DFT results

Calculations on the reaction O-Hf(NEtMe)3* + H2S → O-Hf(NEtMe)2(SH)* + HNEtMe (co-reactant's ligand exchange; following O-H* + Hf(NEtMe)4 → O-Hf(NEtMe)3* + HNEtMe; the grafted Hf is bonded to one O and one OH of the surface) on α-cristobalite SiO2(101) with single silanols (one OH per surface Si) at 4.9 per nm² (1.63 nm² cell) with rev-vdW-DF2//r2SCAN+rVV10 (remark: r2SCAN+rVV10 missed its lab check on barriers; a lower path may exist; the saddle may be that of another motion) yield an activation barrier (from the adsorbed state) of 0.42 eV, a transition-state energy (relative to the separated reactants) of -0.03 eV, a reverse barrier (from the adsorbed products) of 0.54 eV and an overall barrier (largest rise from any state to a later one, desorption included) of 0.42 eV.
Calculations on the reaction O-H* + MoCp2H2 → O-MoH2(C5H5)* + CpH (MoCp2H2 = bis(cyclopentadienyl)dihydridomolybdenum) on TiN(111) terminated by a full O overlayer where the next N plane would sit, with one H per three O (0.93 nm² cell) with optB88-vdW//r2SCAN+rVV10 (remark: r2SCAN+rVV10 missed its lab check on barriers; a higher saddle may lie on the way; a lower path may exist) yield an activation barrier (from the adsorbed state) of 2.37 eV and a transition-state energy (relative to the separated reactants) of 1.19 eV.
With r2SCAN+rVV10, we obtain for the reaction Al-O + H2O → Al-OH + H-O of one molecule with one Al-O bond in Al3O3N (amorphous) (at one 1.74 Å bond picked for a low transition state, with the attacked Al bonded to 3 O and 1 N, and the leaving O to 3 Al at angles of 117° and 126° to the bond) (remark: barely checked against measurements; a learned potential made the glass; other bonds change too; probably about 0.2 eV too low, to judge by coupled cluster on molecules; the search is unsure in glasses with a metal; includes the molecule's move from another atom, where it may react more easily; the attacked bond doesn't fully break) an activation barrier (from the molecule's lowest state beside the bond) of 0.71 eV.
Calculations on the etch step CH3Cl(g) → CH3 (on 1 O) + Cl (on 1 Al) (CH3Cl breaking its C-Cl bond) on unmodified α-Al2O3(0001) surface (1.37 nm² cell) with r2SCAN+rVV10 (remark: not checked against measurements) yield an activation barrier (from the adsorbed state) of 1.12 eV, a transition-state energy (relative to the separated reactants) of 0.16 eV and a reverse barrier of 2.04 eV.
With rev-vdW-DF2//r2SCAN+rVV10, we obtain for the etch step CF4(g) → CF2 (on 1 O) + 2 F (each on 1 Ti) (CF4 breaking its C-F bond) on clean TiO2-terminated (001) surface of tetragonal SrTiO3 (1.21 nm² cell) (remark: not checked against measurements) an activation barrier (from the adsorbed state) of 1.96 eV, a transition-state energy (relative to the separated reactants) of 1.74 eV, a reverse barrier of 3.68 eV and an overall barrier (largest rise from any state to a later one) of 1.96 eV.
With HSE06-D3(BJ)//r2SCAN+rVV10, we obtain for the reaction Si-H* + SiH4 → Si-SiH3* + H2 on Si(100)-(2×1), with one H on each dimer atom (1.18 nm² cell) (remark: r2SCAN+rVV10 missed its lab check on barriers) an activation barrier (from the adsorbed state) of 2.48 eV and a transition-state energy (relative to the separated reactants) of 2.19 eV.
With HSE06-D3(BJ)//r2SCAN+rVV10, we obtain for the etch step (*Ge)2(*SiH)Ge(OH) + H2O(g) + H2O(g) → (*Ge)2Ge(OH)2 + *SiH2 + H2O(g) (H2O breaking the Ge-Si dimer bond, with a second H2O as the proton's relay) on Si0.5Ge0.5(100)-(2×1), with one H on each dimer atom (1.22 nm² cell) (remark: r2SCAN+rVV10 missed its lab check on barriers; a higher saddle may lie on the way; a lower path may exist; one random arrangement of the alloy; the saddle covers only part of the step) an activation barrier (from the adsorbed state) of 1.44 eV, a transition-state energy (relative to the separated reactants) of 0.60 eV and a reverse barrier (from the adsorbed products) of 1.10 eV.
With optB88-vdW//r2SCAN+rVV10, we obtain for the reaction MoCl5 → MoCl4* + Cl* at a full inhibitor layer of 3-hexyne (bound by hexyne + H* → C6H11*; 2.5 per nm²) on amorphous HfO2 with 6.7 OH per nm² (1.19 nm² cell) (remark: not checked against measurements; an unconfirmed saddle; includes a rearrangement of the surface; one patch of a glass that a learned potential made; the adsorbed precursor is ionized, so this holds only at about one per cell) an activation barrier (from the adsorbed state) of 1.00 eV.
With r2SCAN+rVV10, we obtain for the etch step CCl4(g) → CCl3 (near the surface, with no covalent bond to it) + Cl (on 1 Si), where the CCl3 is held as a cation (CCl4 breaking its C-Cl bond) on clean (0001)-oriented β-Si3N4 surface (1.50 nm² cell) (remark: not checked against measurements; no saddle was found; the barrier from the intact adsorbed state is unknown; the surface is metastable, as it has a lower form) an activation barrier (from the start of the path) of 0.00 eV.
With HSE06-D3(BJ)//r2SCAN+rVV10, we obtain for the reaction RuCp2 → Ru(C5H5)* + C5H5* (RuCp2 = bis(cyclopentadienyl)ruthenium) on a-TiO2 with an OH site density of 4.1 sites/nm² (1.46 nm² cell) (remark: r2SCAN+rVV10 missed its lab check on barriers; a higher saddle may lie on the way; one patch of a glass that a learned potential made; the saddle covers only part of the step) an activation barrier (from the adsorbed state) of 2.51 eV and a transition-state energy (relative to the separated reactants) of 1.27 eV.
With rev-vdW-DF2//r2SCAN+rVV10, we obtain for the reaction OH* + BuSH → SBu* + H2O (BuSH = butanethiol) on hydroxylated rutile SnO2(110), with 4.7 terminal OH and 4.7 bridging OH per nm² (1.29 nm² cell) (remark: r2SCAN+rVV10 missed its lab check on barriers; sensitive to the slab's thickness) an activation barrier (from the adsorbed state) of 1.10 eV and a transition-state energy (relative to the separated reactants) of 0.50 eV.
With r2SCAN+rVV10, we obtain for the reaction SiHCl3(g) → SiCl3* + H* (dissociative adsorption) at two neighbouring atoms of a step's edge (bare Si and bare Si) on otherwise H-covered 4H-SiC(000-1) with bilayer steps (2.62 nm² cell) (remark: this method missed its lab check on barriers; a barrierless path may exist; a spin crossing wasn't calculated; a structure isn't fully relaxed; its electronic state is in doubt) an activation barrier (from the adsorbed state) of 0.05 eV, a transition-state energy (relative to the separated reactants) of -0.35 eV, a reverse barrier of 2.67 eV and an overall barrier (largest rise from any state to a later one) of 0.05 eV.
Calculations on the etch step CCl4(g) → CCl3 (near the surface, with no covalent bond to it) + Cl (on 1 Zr), where the CCl3 is held as a cation (CCl4 breaking its C-Cl bond) on bare monoclinic ZrO2(-111) (1.33 nm² cell) with RPBE//r2SCAN+rVV10 (remark: not checked against measurements) yield an activation barrier (from the adsorbed state) of 1.01 eV, a transition-state energy (relative to the separated reactants) of 1.36 eV, a reverse barrier of -0.10 eV and an overall barrier (largest rise from any state to a later one) of 1.46 eV.